Formula	System	Theory	Remark	Result
Ta_Mo in the first atomic plane of stepped Mo(321)	-	r²SCAN+rVV10 on rescaled rev-vdW-DF2 geometries	the same calculation in rev-vdW-DF2 missed its lab check on pure metals	formation energy of substitutional Ta on the Mo site (referenced to the elemental solids) -0.33 eV; segregation energy E_seg with respect to the same type of site at a depth of 4.0 Å (negative if this site is favoured) 0.21 eV
Re substituted at the W position in non-crystalline WN	mean over sites	PBEsol on r²SCAN geometries	not checked against measurements; a learned potential made the glass	substitution energy relative to bulk Re and bulk W 0.85 eV